First-principles data

An As–N defect pair (As_{Si}–N_{C}) in 4H-silicon carbide (4H polytype, charge +1, spin 1/2, on the hexagonal site of C and the quasi-cubic site of Si, about Cs symmetry, nucleus: C with 4 Si at 1.88 to 1.89 Å, 4.69 Å from the atom with the most spin) was studied in PBEsol on HSE06 geometries, where its isotropic ¹³C hyperfine coupling a equals 15.5 MHz, its axial ¹³C hyperfine coupling b (A∥ = a + 2b) equals 1.76 MHz and its net spin on the atom (in its Voronoi cell) equals 0.018 electrons.
Within HSE, a lattice vacancy (v_{C}) in diamond (carbon) (charge +1, spin 1/2, about C2v symmetry, nucleus: C with 3 C at 1.49 Å, 2.72 Å from the atom with the most spin, mean of 2 alike) is found to have an isotropic ¹³C hyperfine coupling a of -22.8 MHz, an axial ¹³C hyperfine coupling b (A∥ = a + 2b) of -11.8 MHz, a net spin on the atom (in its Voronoi cell) of -0.115 electrons, a net s spin on the atom (in its PAW sphere) of -0.006 electrons and a net p spin on the atom (in its PAW sphere) of -0.068 electrons.